Calculated properties

When Y₂AgF₈ (yttrium silver fluoride) (space group C2/m) is calculated with r²SCAN, the frequency of the lowest Γ-point optical mode (negative values denote imaginary frequencies) is 61.36 cm^-1.
When Sr2Mn2OTe2F2 (space group I4/mmm) (-1.5% uniaxial strain along [110]) is calculated with CHGNet 0.3.0 (machine-learned potential), the frequency of the lowest Γ-point optical mode (negative values denote imaginary frequencies) is 13.05 cm^-1.
When baddeleyite-type NNbO (space group P2₁/c) (+0.5% biaxial strain in the (010) plane) is calculated with r2SCAN+D3(BJ), the frequency of the lowest Γ-point optical mode (negative values denote imaginary frequencies) is 152.6 cm^-1, the mean electronic dielectric constant ε∞ is 9.375 and the zero-frequency electronic refractive index (directional average) is 3.062.
We ran LDA on Ga₂GeSe₂Sn (space group R3m) and found that its frequency of the lowest Γ-point optical mode (negative values denote imaginary frequencies) is 44.24 cm^-1.
When AlBP₂ (space group P3m1) (+1.5% uniaxial strain along [1-100]) is calculated with r²SCAN, the frequency of the lowest Γ-point optical mode (negative values denote imaginary frequencies) is 137.8 cm^-1, the κl,avg (300 K) is 50.83 W m⁻¹ K⁻¹, the phonon thermal conductivity κph in the plane normal to c at 300 K is 50.88 W m⁻¹ K⁻¹, the phonon thermal conductivity along the c-axis at 300 K is 50.71 W m⁻¹ K⁻¹ and the lattice thermal conductivity (κxx + κyy + κzz)/3 at 300 K with one isotope per element is 51.46 W m⁻¹ K⁻¹.
We ran r²SCAN on CoSn2 (space group I4/mcm) (+2.4% uniaxial strain along [100]) and found that its frequency of the lowest Γ-point optical mode (negative values denote imaginary frequencies) is 97.71 cm^-1.
We ran r²SCAN on NbMoCu intermetallic (space group P4/nmm) and found that its frequency of the lowest Γ-point optical mode (negative values denote imaginary frequencies) is 96.48 cm^-1.
When Hf₂MoIn intermetallic (space group P4/mmm) (at 6 GPa) is calculated with HSE06, the frequency of the lowest Γ-point optical mode (negative values denote imaginary frequencies) is 93.61 cm^-1.
When tetragonal zircon BVO (+1.5% biaxial strain in the (001) plane) is calculated with vdW-DF-cx, the frequency of the lowest Γ-point optical mode (negative values denote imaginary frequencies) is 69.75 cm^-1.
We ran PBEsol on MoAlB₄ (molybdenum aluminum boride) (space group P6/mmm) (-1.6% uniaxial strain along [1-100]) and found that its frequency of the lowest Γ-point optical mode (negative values denote imaginary frequencies) is 136.8 cm^-1.
When CrNi₂Ag intermetallic (space group P4/mmm) is calculated with HSE06, the frequency of the lowest Γ-point optical mode (negative values denote imaginary frequencies) is 96.40 cm^-1.
When Rb₂TlGaSe₆ (rubidium thallium gallium selenide) (space group Cm) (on the lattice of K2TlGaSe6) is calculated with PET-OMat-S (machine-learned potential), the frequency of the lowest Γ-point optical mode (negative values denote imaginary frequencies) is 21.22 cm^-1.